{"formula": "wurtzite GaN", "case": "carbon dopant on a nitrogen site (C_N)", "xc": "r²SCAN", "Bader charge of the C atom (defect charge 0) [e]": -1.50, "Bader charge of the C atom (defect charge -1) [e]": -1.71}
{"formula": "rutile TiO2", "sg": "P42/mnm", "case": "interstitial C", "xc": "r²SCAN", "remark": "this charge state isn't settled", "Bader charge of the C atom (defect charge +4) [e]": 2.35, "Bader charge of the C atom (defect charge 0) [e]": 0.67}
{"formula": "As2Se3", "sg": "#12", "case": "interstitial carbon atom (C_i)", "xc": "r2SCAN+rVV10", "Bader charge of the C atom (defect charge +2) [e]": -0.65, "Bader charge of the C atom (defect charge -2) [e]": -1.04}
{"formula": "TiZrPb2O6", "sg": "#160", "case": "interstitial carbon atom (C_i)", "xc": "r²SCAN", "Bader charge of the C atom (defect charge +4) [e]": 2.28, "Bader charge of the C atom (defect charge -2) [e]": -0.66}
{"formula": "C on N's site in a stack of monoclinic HfO2(010) between TiN(001) electrodes", "case": "in the electrode's outer plane at interface 1, at a site bonded to 5 Ti, 9.4×10¹³ per cm²", "xc": "LAK", "remark": "one site in one model", "Bader charge of the C atom [e]": -1.91}
{"formula": "wurtzite CdS", "sg": "#186", "case": "carbon dopant on a sulfur site (C_S)", "xc": "r2SCAN+rVV10", "Bader charge of the C atom (defect charge +3) [e]": -0.95, "Bader charge of the C atom (defect charge 0) [e]": -0.91, "Bader charge of the C atom (defect charge -1) [e]": -1.08, "Bader charge of the C atom (defect charge -2) [e]": -1.22}
{"formula": "c-BN", "case": "carbon dopant on a nitrogen site (C_N)", "xc": "r²SCAN", "Bader charge of the C atom (defect charge -1) [e]": -2.63}
{"formula": "ordered Ge0.25Si0.75", "sg": "#115", "case": "carbon dopant on a germanium site (C_Ge), ordered alloy", "xc": "r²SCAN", "remark": "may be far off, from a poor partition", "Bader charge of the C atom (defect charge 0) [e]": -2.50}